Simulation summary

Within DFT-HSE06, the O–O complex (O_P–O_P) in ZB indium phosphide (charge +1, spin 1/2, about Cs symmetry) (remark: this charge is never the stable one) is found to have an integrated spin density summed over all In sites of 0.47 electrons, an integrated spin density summed over all O sites of 0.14 electrons and an integrated spin density summed over all P sites of 0.39 electrons.